Computed values

Formula & Space group & System & Theory & Remark & Result \\
\hline
hexagonal GaN & - & defect pair of manganese replacing gallium and interstitial nitrogen (Mn_{Ga}–N_{i}), charge 0, spin 5/2, about C1 symmetry, nucleus: Ga with 4 N at 1.91 to 1.96 Å, 3.38 Å from the atom with the most spin & r²SCAN on HSE06 geometries & a state with opposed spins is lower; not HSE06's ground state & nuclear quadrupole coupling constant (NQCC) of gallium-69 32.2 MHz; site spin magnetisation (Voronoi-cell integration) 0.039 electrons \\
ordered Hf0.5Zr0.5O2 & Pc, No. 7 & defect pair of gallium replacing hafnium and nitrogen replacing oxygen (Ga_{Hf}–N_{O}), polar orthorhombic phase, Hf and Zr in alternate (001) planes, charge +3, spin 1/2, on the O site with 1 Hf and 2 Zr at a mean 2.11 Å, about C1 symmetry, nucleus: Ga with 4 O at 1.84 to 1.97 Å and 1 N at 1.93 Å, part of the defect, 1.93 Å from the atom with the most spin & HSE06 & - & nuclear quadrupole coupling constant (NQCC) of gallium-69 -33.1 MHz; EFG asymmetry (V_xx − V_yy)/V_zz 0.64; site spin magnetisation (Voronoi-cell integration) 0.023 electrons; s-projected spin magnetization within the atom's PAW sphere 0.008 electrons; integrated p spin density inside the atomic PAW sphere 0.016 electrons; N_d↑ − N_d↓ in the atom's PAW sphere 0.008 electrons \\
periclase (MgO) & - & defect pair of gallium replacing magnesium and titanium replacing magnesium (Ga_{Mg}–Ti_{Mg}), charge 0, spin 1/2, about C2v symmetry, nucleus: Ga with 4 O at 2.08 to 2.24 Å, part of the defect, 2.62 Å from the atom with the most spin & HSE06 & this charge is never the stable one & nuclear quadrupole coupling constant (NQCC) of gallium-69 -34.7 MHz; EFG asymmetry (V_xx − V_yy)/V_zz 0.06; site spin magnetisation (Voronoi-cell integration) -0.055 electrons; s-projected spin magnetization within the atom's PAW sphere -0.075 electrons; integrated p spin density inside the atomic PAW sphere 0.002 electrons; N_d↑ − N_d↓ in the atom's PAW sphere 0.004 electrons \\
β-Ga2O3 & C2/m & Ca on Ga's site next to interstitial Ga, charge +1, spin 1/2, on the Ga site with 6 O at a mean 2.00 Å, about C1 symmetry, nucleus: Ga with 4 O at 1.86 to 1.93 Å and 1 Ga at 2.47 Å, part of the defect, 2.47 Å from the atom with the most spin & r²SCAN on HSE06 geometries & this charge is never the stable one & nuclear quadrupole coupling constant (NQCC) of gallium-69 22.8 MHz; site spin magnetisation (Voronoi-cell integration) 0.171 electrons \\
InGaZnO4 & P2/m, No. 10 & defect pair of nitrogen replacing oxygen and an indium monovacancy (N_{O}–V_{In}), Ga and Zn ordered in rows, charge +1, spin 1/2, on the In site with 6 O at a mean 2.19 Å and the O site with 1 Ga and 3 In at a mean 2.15 Å, about C1 symmetry, nucleus: Ga with 5 O at 1.86 to 2.11 Å, 2.95 Å from the atom with the most spin & DD-PBE0 on HSE06 geometries & - & nuclear quadrupole coupling constant (NQCC) of gallium-69 28.5 MHz; site spin magnetisation (Voronoi-cell integration) 0.003 electrons \\